With rev-vdW-DF2//r²SCAN+rVV10, we obtain for the etch step HBr(g) → Br (on 2 Zn) + H (on 1 O), with the surface's O-Zn formed, and F-Zn and O-Zn parted (HBr splitting its H-Br bond, starting over Zn and O) on wurtzite ZnO(101̄0) fluorinated to 11.9 F nm⁻² (1.34 nm² surface cell) (remark: not checked against measurements; other bonds change too; the surface is metastable, as it has a lower form) an energy of the same dissociation from the separated reactants to its lowest product found, which may be bonded otherwise than in the equation of -1.34 eV. Calculations on the etch step HBr(g) → Br (on 3 Ir) + H (on 1 Ir) (HBr breaking its H-Br bond) on bare Ir(111) (1.02 nm² cell) with rev-vdW-DF2//r²SCAN+rVV10 (remark: not checked against measurements) yield a ΔE of the same dissociation (separated reactants → most stable product found, not necessarily bonded as written) of -1.67 eV.